crystal, space group, case, functional, result
cubic wolfram (W), Im-3m, "random substitution of tungsten by chromium, 6.0 per 100 lattice sites", r2SCAN on PBEsol geometries, approximate W share of the projected DOS at the Fermi level 88 %; approximate Cr share of the projected DOS at the Fermi level 12 %
cubic molybdenum (Mo), Im-3m, "random substitution of molybdenum by palladium, 12.0 per 100 lattice sites", r2SCAN on PBEsol geometries, approximate Mo share of the projected DOS at the Fermi level 87 %; approximate Pd share of the projected DOS at the Fermi level 13 %